Task: estimate the r²SCAN+rVV10//rev-vdW-DF2 result for the reaction Mo((CH3)3CN)2(N(CH3)2)2* → Mo((CH3)3CN)(N(CH3)2)2* + (CH3)3CN* on Mo(110) (remark: the same calculation in rev-vdW-DF2 missed its lab check).
Answer: activation barrier from the adsorbed reactant 0.46 eV and energy of the transition state relative to the gas-phase reactant -4.81 eV

Task: estimate the optB88-vdW//rev-vdW-DF2 result for dissociation of adsorbed cyclo[CH(CH2CH3)CH2CH2CH2CH2CH2] into cyclo[C(CH2CH3)CH2CH2CH2CH2CH2]* and H* on Ru(0001) (remark: the same calculation in rev-vdW-DF2 missed its lab check).
Answer: activation barrier from the adsorbed reactant 1.07 eV and energy of the transition state relative to the gas-phase reactant 0.03 eV

Q: What does rev-vdW-DF2 give for the reaction CCHCHCHCCHCHC* → CCHCHCHC* + CHCHC* on Rh(111) (remark: this method missed its lab check)?
A: The activation barrier from the adsorbed reactant is 1.32 eV.